| formula | system | method | remark | scandium dissolution energy (bixbyite Sc2O3 in, monoclinic HfO2 out) [eV per Sc] |
|---|---|---|---|---|
| unsupported 6-cation-layer Hf0.5Zr0.5O2 (001) slab cleaved from the monoclinic P21/c phase | 2×1 lateral cell, Hf and Zr alternating plane by plane, bare surfaces, 2 Sc on Hf sites and 1 O vacancy per 53 Å² cell, dopants at the outermost cation layer, face with the lower vacuum level before doping | one-shot HSE06 on r2SCAN+rVV10 orbitals and geometries | not checked against measurements | -0.118 |